First-principles data

r²SCAN predicts that intermetallic Ti₅Ru₄Cu [P4/mmm] has an imaginary part of the interband dielectric function at 3 eV of 26 and an imaginary part of the interband dielectric function at 5 eV of 13. r²SCAN gives VMnP [P-62m] an imaginary part of the interband dielectric function at 3 eV of 14 and an imaginary part of the interband dielectric function at 5 eV of 7.9. r2SCAN+rVV10 shifted to the HSE06 gap gives AmICl [Pnma] a n∞ of 2.25, an ion-clamped dielectric constant of 5.06, a refractive index at a wavelength of 589 nm of 2.42, a double refraction at long wavelengths of 0.053, a Δn at 589 nm of 0.097 and an E_onset (direct absorption, α = 1/μm) of 2.26 eV. r²SCAN predicts that intermetallic Pd₇In [I4/mmm] has a Pd 4d electron count per atom (filled states) of 9.3, a centroid of the occupied Pd 4d PDOS (EF = 0) of -2.47 eV, an In 5s electron count per atom (filled states) of 1.1, a centroid of the occupied In 5s PDOS (EF = 0) of -6.34 eV, an In 5p electron count per atom (filled states) of 1.9 and a centroid of the occupied In 5p PDOS (EF = 0) of -3.71 eV. r²SCAN predicts that BaNi3Al2 [P6/mmm] has a Drude plasma frequency of 4.40 eV, a Fermi velocity vF (rms) of 5.80 ×10⁵ m/s, a ρ·λ of 16.2 ×10⁻¹⁶ Ω m², a minimum unscreened plasma frequency of 2.64 eV, a highest plasma frequency ωp in any direction of 6.63 eV and a product of resistivity and electron mean free path along the most favourable axis of 8.01 ×10⁻¹⁶ Ω m². r2SCAN+rVV10 predicts that C₅H₆O₆U [P2₁/c] has an elastic constant C46 of 3.9 GPa. r²SCAN predicts that Ta2Si [Pnma] has a mean Bader basin volume V_Bader of Ta of 15.7 Å3 and a mean Bader basin volume V_Bader of Si of 17.3 Å3. r2SCAN+U+rVV10 gives CuC₂O₄·3H₂O [Pcca] a first-neighbor distance r(H–O) of 0.98 Å, a first-neighbor distance r(C–O) of 1.24 Å and a first-neighbor distance r(Cu–O) of 1.97 Å. r²SCAN predicts that LaPd₂GaGe (lanthanum palladium gallium germanide) [P4/nmm] has an unscreened free-electron (Drude) plasma energy of 4.72 eV, a lowest unscreened intraband plasma energy over electric-field directions of 4.04 eV, a lowest plasmon excitation energy of 12.81 eV, a localised surface plasmon Q factor (−ε1/ε2) for 633 nm light of 0.35, a solar absorptance of an opaque sample of 38 % and a visible light transmittance of a 10 nm film of 38 %. r²SCAN predicts that Y4Ni4Bi3Sb5 [P-4m2] has a CIELAB lightness L* of 75, an a* value of -3, a b* value of -4 and a CIELAB chroma C* of 5. r²SCAN gives Fe₃SnGe₂ (iron tin germanide) [P6/mmm] a first-neighbor distance r(Fe–Ge) of 2.51 Å and a first-neighbor distance r(Fe–Sn) of 2.60 Å. r²SCAN gives Ba₃Au₂Zn₂P₄ (barium gold zinc phosphide) [P-3m1] a formation enthalpy of -0.91 eV/atom.